{"formula": "Ta-substituted 2H-MoTe2 (P63/mmc, 2% of Mo replaced, N_Ta = 2.6×10²⁰ cm⁻³)", "case": "layered bulk, neutral dopants in a periodic supercell, undoped r2SCAN+rVV10 lattice parameters, without SOC", "xc": "TASK on r2SCAN+rVV10 geometries", "remark": "not checked against measurements", "change in VBM energy due to doping, with the host atom cores as reference [eV]": 0.034, "spectral weight retained by the valence band edge [%]": 94, "fraction of the valence band edge state on tantalum [%]": 2.3, "CBM shift upon doping, with host-core alignment [eV]": 0.012, "spectral weight P_Km(k) of the conduction band edge state [%]": 98, "projection of the CBM state onto Ta [%]": 0.3}
{"formula": "Mo on Hf's site in a stack of monoclinic HfO2(010) between Mo(110) electrodes", "case": "7-fold O-coordinated site in m-HfO2, 10.4 Å from the electrode's outermost plane at interface 1, 9.4×10¹³ cm⁻²", "xc": "HSE06", "remark": "one site in one model", "charge state adopted at the electrode's Fermi energy [e]": -1, "number of electrons transferred from the defect to the electrode (Bader)": -0.25, "shortest bond length of the Mo atom, to O [Å]": 2.020, "net Bader charge of the Mo atom [e]": 1.98}
{"formula": "hydroxylated anatase TiO2(001), with 4.7 terminal OH per nm²", "case": "O atom (bonded to Mo) of intact adsorbed MoO2Cl2, coverage 0.78 per nm²", "xc": "r2SCAN+rVV10", "remark": "the real surface's full reconstruction is left out", "length of the O–Mo bond [Å]": 1.68, "perpendicular height above the outermost heavy atom of the adsorbate-free substrate [Å]": 1.5}
{"formula": "TiC", "sg": "Fm-3m", "case": "Ge diffusion via vacancies, on the C sublattice, in a pair with one C vacancy", "xc": "r2SCAN", "magnetic moment of the germanium atom in the minimum-energy configuration [μB]": 0, "relaxation volume Ω_rel of the lowest-energy state [Å³]": 13.3, "minimum Ge-Ti distance in the ground state [Å]": 2.33}